Simulation summary

According to r²SCAN on r²SCAN+rVV10 geometries, intact adsorbed BuNH2 on Ru(0001) with one hcp-bound O atom per four top-layer Ru atoms (2×2 periodicity) (surface concentration Γ = 0.99 nm⁻²) has a work function with the adsorbate present of 4.22 eV.

At the r²SCAN on r²SCAN+rVV10 geometries level, intact adsorbed OH on pristine aluminum (111) substrate (surface concentration Γ = 0.91 nm⁻²) shows a work function with the adsorbate present of 3.68 eV.

According to r²SCAN on r²SCAN+rVV10 geometries, intact adsorbed W(CO)6 on clean Si-Co-Si trilayer-terminated CoSi2(111) (surface concentration Γ = 0.91 nm⁻²) (remark: partly dissociated, with a bond stretched by over 18%; at best metastable, as a reacted form is lower) has a work function with the adsorbate present of 5.22 eV.

According to r²SCAN on r²SCAN+rVV10 geometries, intact adsorbed aniline on bare RuAl(110) (coverage 1.00 per nm²) has a work function with the adsorbate present of 3.54 eV.

According to r²SCAN on r²SCAN+rVV10 geometries, intact adsorbed BCl3 on pristine tungsten (110) substrate (surface concentration Γ = 0.88 nm⁻²) (remark: at best metastable, as a reacted form is lower) has a work function with the adsorbate present of 4.55 eV.

At the r²SCAN on r²SCAN+rVV10 geometries level, reacted XeF2 (split into Xe (on Ta) and 2 × F (on Ta)) on clean cubic TaN(100) in a distorted geometry (surface concentration Γ = 0.65 nm⁻²) (remark: the thin slab distorts; the surface is metastable, as it has a lower form; other products may be lower) shows a work function with the adsorbate present of 3.57 eV.

At the r²SCAN on r²SCAN+rVV10 geometries level, adsorbed atomic N on pristine copper (111) substrate (surface concentration Γ = 1.14 nm⁻²) shows a work function with the adsorbate present of 5.09 eV.

According to r²SCAN on r²SCAN+rVV10 geometries, intact adsorbed benzaldehyde on fully oxygen-covered TiN(111), with the O adatoms extending the N sublattice and a third of them carrying H (surface concentration Γ = 1.08 nm⁻²) (remark: an idealized termination; a bond of the surface opens) has a work function with the adsorbate present of 4.29 eV.

At the r²SCAN on r²SCAN+rVV10 geometries level, reacted Si(nPr)(OMe)3 (split into C5H13O2Si (on Mo) and CH3O (on Mo)) on bare Mo(110) (coverage 0.65 per nm²) (remark: other products may be lower) shows a work function with the adsorbate present of 3.54 eV.

According to r²SCAN on r²SCAN+rVV10 geometries, the adsorbed product of the step MoF6 → MoF5* + F* on bare Co(0001) (coverage 1.19 per nm²) (remark: the product may have lower forms) has a work function with the adsorbate present of 6.08 eV.

At the r²SCAN on r²SCAN+rVV10 geometries level, reacted HCHO (split into CHO (on Ir and O) and H (on Ir)) on O-covered Ir(111) (0.25 ML, fcc sites, 2×2) (surface concentration Γ = 0.98 nm⁻²) (remark: other products may be lower) shows a work function with the adsorbate present of 5.30 eV.

At the r²SCAN on r²SCAN+rVV10 geometries level, intact adsorbed CoCp(CO)2 on pristine NiAl (110) facet (surface concentration Γ = 1.08 nm⁻²) shows a work function with the adsorbate present of 4.21 eV.

At the r²SCAN on r²SCAN+rVV10 geometries level, intact adsorbed N2H4 on bare Rh(111) (coverage 1.01 per nm²) shows a work function with the adsorbate present of 3.61 eV.

At the r²SCAN on r²SCAN+rVV10 geometries level, intact adsorbed W(CO)6 on bare, unpassivated (001) surface of the C54 polymorph of TiSi2 (surface concentration Γ = 0.64 nm⁻²) (remark: the thin slab distorts; the surface is metastable, as it has a lower form; at best metastable, as a reacted form is lower) shows a work function with the adsorbate present of 4.75 eV.